Simulation summary

vdW-DF predicts that Zr5Au4Co (P4/mmm, #123) (remark: doubtful) has a density of states within about 0.2 eV of the Fermi energy of 1.015 states/eV per atom.
mTASK predicts that CoSe2 (C2/m, #12) has a density of states within about 0.2 eV of the Fermi energy of 0.273 states/eV per atom.
LDA gives Pt2Ni3Pb4 (P3m1) (at 6 GPa) a density of states within about 0.2 eV of the Fermi energy of 0.506 states/eV per atom.
HSE06 gives Mn2NiSn3 (Cmmm, #65) a density of states within about 0.2 eV of the Fermi energy of 0.327 states/eV per atom, a spin polarization around the Fermi energy of -4.50 % and a maximum local spin moment of 4.151 μ_B.
HSE06 gives NbNiSi3 (Cmmm) (-0.8% uniaxial strain along [001]) a density of states within about 0.2 eV of the Fermi energy of 0.408 states/eV per atom, a ΔE vs. the undeformed cell of 0.652 meV/atom and a stress along the uniaxial loading direction (positive for tension) of -1.729 GPa.
BEEF-vdW gives BeHgCuS3 (Imm2, #44) a density of states within about 0.2 eV of the Fermi energy of 0.393 states/eV per atom.
SG4 predicts that Hf4AlC2Se (P-6m2, #187) (under biaxial strain of +1.5% in the (0001) plane, other dimensions fixed) has a density of states within about 0.2 eV of the Fermi energy of 0.190 states/eV per atom, a ΔE vs. the undeformed cell of 8.320 meV/atom and a mean in-plane normal stress in the tension-positive convention of 5.494 GPa.
optPBE-vdW gives TaAl8 (I4/mmm, #139) a density of states within about 0.2 eV of the Fermi energy of 0.584 states/eV per atom.
LDA gives Hf2Ti2IrCu (P4/mmm, #123) a density of states within about 0.2 eV of the Fermi energy of 0.475 states/eV per atom.
PBEsol predicts that Ge3Si4C3 (Cm) has a density of states within about 0.2 eV of the Fermi energy of 0.114 states/eV per atom.
HSE06 predicts that CuIn2Bi (R3m, #160) (under biaxial strain of +2.4% in the (0001) plane, other dimensions fixed) has a density of states within about 0.2 eV of the Fermi energy of 0.354 states/eV per atom and an average electron speed at the Fermi level of 10.59 10⁵ m/s.
optPBE-vdW gives Ba2AgCd4Al3 (P-4m2) a density of states within about 0.2 eV of the Fermi energy of 0.553 states/eV per atom.
PBEsol predicts that WFe2AuN (P4/mmm) (remark: not the ground state) has a density of states within about 0.2 eV of the Fermi energy of 0.936 states/eV per atom, a spin polarization around the Fermi energy of -37.87 %, a maximum local spin moment of 2.318 μ_B and a μ_orb of the most magnetic element of 0.099 μ_B.
HSE06 predicts that ScPt5Sb (P4/mmm, #123) (+3.6% [100] uniaxial strain, lateral dimensions fixed) has a density of states within about 0.2 eV of the Fermi energy of 0.100 states/eV per atom, a ΔE vs. the undeformed cell of 17.78 meV/atom and a stress along the uniaxial loading direction (positive for tension) of 8.956 GPa.
LDA gives MnGa2 (P4/mmm, #123) a density of states within about 0.2 eV of the Fermi energy of 0.586 states/eV per atom, an average electron speed at the Fermi level of 3.444 10⁵ m/s, a spin polarization around the Fermi energy of 16.21 % and a maximum local spin moment of 1.035 μ_B.
r2SCAN gives ordered ScAs0.5Sb0.5 (R-3m, #166) a density of states within about 0.2 eV of the Fermi energy of 0.151 states/eV per atom and an average electron speed at the Fermi level of 6.664 10⁵ m/s.
LDA predicts that ordered Sn0.25Ge0.75S (Pmmm, #47) (pressure: 1.5 GPa) has a density of states within about 0.2 eV of the Fermi energy of 0.033 states/eV per atom.
WC gives PtZn7 (Fm-3m, #225) ((110)-plane biaxial strain: +1.5%) a density of states within about 0.2 eV of the Fermi energy of 0.249 states/eV per atom.
PBEsol gives Nb5Se4 (I4/m) (+1.5% uniaxial strain along [100], other dimensions held) a density of states within about 0.2 eV of the Fermi energy of 0.534 states/eV per atom, a ΔE vs. the undeformed cell of 2.291 meV/atom and a stress along the uniaxial loading direction (positive for tension) of 2.710 GPa.
HSE06 gives TiAuTl2 (P4/mmm) a density of states within about 0.2 eV of the Fermi energy of 0.399 states/eV per atom and an average electron speed at the Fermi level of 6.222 10⁵ m/s.
PBEsol gives Zr2CuAsP (P3m1, #156) (pressure: 2.5 GPa) a density of states within about 0.2 eV of the Fermi energy of 0.516 states/eV per atom.
BEEF-vdW gives Ta2W3Ru4 (P-3m1, #164) a density of states within about 0.2 eV of the Fermi energy of 1.223 states/eV per atom.
TM gives Ta3Ag2 (I4/mmm, #139) a density of states within about 0.2 eV of the Fermi energy of 0.592 states/eV per atom.
WC gives Rh2B (Pnnm, #58) (pressure: 4 GPa) a density of states within about 0.2 eV of the Fermi energy of 0.856 states/eV per atom.
TM gives NbS2 (P-6m2, #187) (pressure: 4 GPa) a density of states within about 0.2 eV of the Fermi energy of 0.892 states/eV per atom and an average electron speed at the Fermi level of 2.587 10⁵ m/s.
TM gives MnSe (P63/mmc, #194) (remark: not the ground state) a density of states within about 0.2 eV of the Fermi energy of 0.573 states/eV per atom, an average electron speed at the Fermi level of 4.209 10⁵ m/s, a spin polarization around the Fermi energy of 20.93 % and a maximum local spin moment of 4.029 μ_B.
r2SCAN gives hexagonal TaSi2 a density of states within about 0.2 eV of the Fermi energy of 0.328 states/eV per atom.
OFR2 gives RhNiZnGa (F-43m, #216) ((110)-plane biaxial strain: +2.4%) a density of states within about 0.2 eV of the Fermi energy of 0.475 states/eV per atom, an average electron speed at the Fermi level of 4.701 10⁵ m/s, a ΔE vs. the undeformed cell of 9.363 meV/atom and a mean in-plane normal stress in the tension-positive convention of 5.566 GPa.
PBEsol gives Fe8Zn (I4/mmm) a density of states within about 0.2 eV of the Fermi energy of 0.999 states/eV per atom, a spin polarization around the Fermi energy of 2.81 % and a maximum local spin moment of 2.206 μ_B.
PBEsol predicts that CrMoP8 (C2, #5) has a density of states within about 0.2 eV of the Fermi energy of 0.130 states/eV per atom.
rev-vdW-DF2 predicts that MnS5F (C2, #5) has a density of states within about 0.2 eV of the Fermi energy of 0.299 states/eV per atom, a spin polarization around the Fermi energy of 17.65 % and a maximum local spin moment of 3.545 μ_B.
PBEsol gives NbVBr6 (Fm-3m, #225) a density of states within about 0.2 eV of the Fermi energy of 0.668 states/eV per atom, a spin polarization around the Fermi energy of -28.74 % and a maximum local spin moment of 2.150 μ_B.